Simulation summary

rhombohedral AgIn3O2 (R-3m, No. 166) by DFT (PBEsol) → wavenumber of the lowest-lying optical phonon at the Brillouin zone centre (negative if imaginary) -81.29 1/cm
tetragonal PbRu2NbO6 (P4/mmm, No. 123) by DFT (PBEsol) → wavenumber of the lowest-lying optical phonon at the Brillouin zone centre (negative if imaginary) -311.2 1/cm
tetragonal TiNbCo6 (P4/mmm, No. 123) by MACE-MPA-0 (machine-learned potential) → wavenumber of the lowest-lying optical phonon at the Brillouin zone centre (negative if imaginary) 145.0 1/cm
orthorhombic TaRu3O8 (Cmmm, No. 65) by MACE-MPA-0 (machine-learned potential) → wavenumber of the lowest-lying optical phonon at the Brillouin zone centre (negative if imaginary) 83.61 1/cm